Computed values

Calculations on Ga substituting for Ni in H2NiC2N4 in Pnnm (1 in 4) with DD-RSH-CAM yield a calculated ε(lowest unoccupied) − ε(highest occupied) of 3.001 eV, a total spin magnetic moment of the cell of 5 μ_B and a maximum spin magnetic moment on a single atom of 1.832 μ_B.
With HSE06 hybrid DFT, we obtain for neutral antisite arsenic on the indium sublattice (site 3 of 6) in In6GaNAs6 in P1, no. 1 (42-atom cell) a calculated ε(lowest unoccupied) − ε(highest occupied) of 0.000 eV.
With DFT (PBEsol), we obtain for neutral antisite arsenic on the indium sublattice (next to 4 As) in In2Ga4P3As3 in P1, no. 1 (24-atom cell) a calculated ε(lowest unoccupied) − ε(highest occupied) of 0.000 eV.
With vdW-DF, we obtain for cadmium(II) oxide in P3m1, no. 156 a calculated ε(lowest unoccupied) − ε(highest occupied) of 0.000 eV.
Calculations on a nitrogen-on-oxygen substitution (site 4 of 8) in CdZnGeO4 in Cm, no. 8 (6.25% N) with AM05 yield a calculated ε(lowest unoccupied) − ε(highest occupied) of 0.133 eV.
With HSE06 hybrid DFT, we obtain for an aluminum-on-tin substitution in CuSnBi in F-43m, no. 216 (1 in 8) a calculated ε(lowest unoccupied) − ε(highest occupied) of 0.000 eV.
Calculations on an antimony-on-magnesium substitution (5-fold site) in magnesium boron nitride in P4/mmm, no. 123 (1 in 24) with r²SCAN+rVV10 yield a calculated ε(lowest unoccupied) − ε(highest occupied) of 0.000 eV.
Calculations on a phosphorus-on-magnesium substitution in wolframite-type magnesium molybdate (1 in 4) with HSE06 hybrid DFT yield a calculated ε(lowest unoccupied) − ε(highest occupied) of 1.589 eV, a total spin magnetic moment of the cell of 3 μ_B and a maximum spin magnetic moment on a single atom of 1.160 μ_B.
Calculations on neutral antisite sulfur on the tellurium sublattice (site 1 of 3) in Cd2Zn6S5Te3 in P3m1, no. 156 (48-atom cell) with DFT (PBEsol) yield a calculated ε(lowest unoccupied) − ε(highest occupied) of 0.000 eV.
With r²SCAN+D3(BJ)-ATM, we obtain for an indium-on-vanadium substitution in m-lanthanum vanadate (25% In) a calculated ε(lowest unoccupied) − ε(highest occupied) of 1.137 eV.
With vdW-DF, we obtain for a selenium-on-phosphorus substitution (site 2 of 2) in In3PSb2 in P3m1, no. 156 (1 in 6) a calculated ε(lowest unoccupied) − ε(highest occupied) of 0.000 eV.
Calculations on neutral antisite antimony on the sulfur sublattice (site 3 of 3) in SbS in P-3m1, no. 164 (36-atom cell) with r²SCAN+D4 (remark: doubtful: the moment doesn't fit the electron count, so bands are partly filled on this k-mesh) yield a calculated ε(lowest unoccupied) − ε(highest occupied) of 0.000 eV.